Computed values

Calculations on As6Hf4PbSi in #121 with PBEsol yield a density of states within about 0.4 eV of the Fermi level of 0.385 states/eV per atom, a shear modulus (Hill average) of 50.67 GPa, a Young's modulus (Hill average) of 132.9 GPa, an elastic constant C11 of 255.5 GPa, an elastic constant C12 of 26.96 GPa and an elastic constant C13 of 66.16 GPa.
With PET-OMat-S (machine-learned potential), we obtain for GeLi2S2Se2Sr in #5 (remark: without LO-TO splitting) a top optical phonon of 370 cm⁻¹.